crystal & space group & method & ΔE_mix vs. Immm IrNi₅Cu₂ and Immm IrNi₅Au₂ [meV/atom] \\
\hline
Ir2Ni10CuAu3 & Pmmm & PBEsol & 4.444 \\